Computed values

[ωB97M-V//r²SCAN+rVV10] fluorinated m-HfO2(-111) with 18.3 F/nm², reaction Hf* + 4 F* + Ga(NMe2)3(g) → Hf vacancy + HfF3(NMe2)(g) + GaF(NMe2)2(g) at a top Hf atom (originally bonded to 6 F; already out on the surface, 6.3 Å from its lattice site), reconstructed surface, 1.31 nm² cell (remark: r2SCAN+rVV10 missed its lab check on which materials etch; the surface has many rebuilt forms, and lower ones may exist; the surface is metastable, as it has a lower form): ΔE_rxn per atom removed (overall reaction) = 2.99 eV
[r²SCAN+rVV10] Ni(111) with an adatom, reaction Ni* + 2 HCl(g) + 2 PMe3(g) → NiCl2(PMe3)2(g) + H2(g) at the added Ni atom (originally bonded to 3 Ni), 1.30 nm² cell (remark: not checked against measurements; another spin state is close in energy): ΔE_rxn per atom removed (overall reaction) = -3.60 eV
[ωB97M-V//r²SCAN+rVV10] bulk solid CdF2 (Fm-3m), etch reaction CdF2(s) + Hacac(g) → CdF(acac)(g) + HF(g) (remark: only r2SCAN+rVV10 has a lab check's verdict): ΔE_rxn per atom removed (overall reaction) = 2.76 eV
[r²SCAN+rVV10] bulk solid SnF4 (I4/mmm), etch reaction SnF4(s) + 4 HBr(g) → SnBr4(g) + 4 HF(g): ΔE_rxn per atom removed (overall reaction) = -0.03 eV
[r²SCAN+rVV10] bulk solid CuCl (F-43m), etch reaction CuCl(s) + PEt3(g) → CuCl(PEt3)(g): ΔE_rxn per atom removed (overall reaction) = -0.10 eV
[ωB97M-V//r²SCAN+rVV10] bulk LaF3 (P-3c1), etch reaction LaF3(s) + 3 CH3SH(g) → La(SCH3)3(g) + 3 HF(g) (remark: only r2SCAN+rVV10 has a lab check's verdict): ΔE_rxn per atom removed (overall reaction) = 7.53 eV
[ωB97M-V//r²SCAN+rVV10] bulk solid LaCl3 (P63/m), etch reaction LaCl3(s) + CH3OH(g) → LaCl2(OCH3)(g) + HCl(g) (remark: only r2SCAN+rVV10 has a lab check's verdict): ΔE_rxn per atom removed (overall reaction) = 4.21 eV
[ωB97M-V//r²SCAN+rVV10] SrF2 (111) surface, reaction Sr* + 2 F* + 2 HNMe2(g) → Sr vacancy + Sr(NMe2)2(g) + 2 HF(g) at a top Sr atom (originally bonded to 7 F), in-plane supercell area: 1.29 nm2 (remark: r2SCAN+rVV10 missed its lab check on which materials etch): ΔE_rxn per atom removed (overall reaction) = 10.31 eV
[rev-vdW-DF2//r²SCAN+rVV10] bulk solid YF3 (Pnma), etch reaction YF3(s) + 2 PMe3(g) → YF3(PMe3)2(g) (remark: only r2SCAN+rVV10 has a lab check's verdict): ΔE_rxn per atom removed (overall reaction) = 2.18 eV
[rev-vdW-DF2//r²SCAN+rVV10] bulk solid MgF2 (P42/mnm), etch reaction MgF2(s) + THF(g) → MgF2(THF)(g) (remark: only r2SCAN+rVV10 has a lab check's verdict): ΔE_rxn per atom removed (overall reaction) = 2.62 eV
[r²SCAN+rVV10] α-PdCl2(110), reaction Pd* + 2 Cl* + 2 C2H6(g) → Pd vacancy + Pd(C2H5)2(g) + 2 HCl(g) at a top Pd atom (originally bonded to 4 Cl), 1.55 nm² cell (remark: this method missed its lab check on which materials etch): ΔE_rxn per atom removed (overall reaction) = 6.58 eV
[RPBE//r²SCAN+rVV10] α-AlF3(01-12) at the pentacoordinated surface site, reaction Al* + 3 F* + 2 CF3COOH(g) → Al vacancy + AlF(CF3COO)2(g) + 2 HF(g) at a top Al atom (originally bonded to 5 F), in-plane supercell area: 1.92 nm2 (remark: r2SCAN+rVV10 missed its lab check on which materials etch): ΔE_rxn per atom removed (overall reaction) = 3.46 eV
[ωB97M-V//r²SCAN+rVV10] GaF3(01-12) at its sixfold site, reaction Ga* + 3 F* + Ga(NMe2)3(g) → Ga vacancy + GaF2(NMe2)(g) + GaF(NMe2)2(g) at a top Ga atom (originally bonded to 6 F), 2.01 nm² cell (remark: r2SCAN+rVV10 missed its lab check on which materials etch): ΔE_rxn per atom removed (overall reaction) = 3.90 eV
[r²SCAN+rVV10] bulk solid NiF2 (P42/mnm), etch reaction NiF2(s) + 2 H2(g) → NiH2(g) + 2 HF(g) (remark: another spin state is close in energy): ΔE_rxn per atom removed (overall reaction) = 5.49 eV
[HSE06-D3(BJ)//r²SCAN+rVV10] fluorinated rutile SnO2(110), with 9.3 F per nm², reaction Sn* + 4 F* + 2 NMe3(g) → Sn vacancy + SnF4(NMe3)2(g) at a top Sn atom (originally bonded to 5 O and 1 F), 1.29 nm² cell (remark: not checked against measurements; sensitive to the slab's thickness): ΔE_rxn per atom removed (overall reaction) = 3.06 eV
[ωB97M-V//r²SCAN+rVV10] bulk solid ScF3 (Pm-3m), etch reaction ScF3(s) + H2O(g) → ScF2(OH)(g) + HF(g) (remark: only r2SCAN+rVV10 has a lab check's verdict): ΔE_rxn per atom removed (overall reaction) = 4.34 eV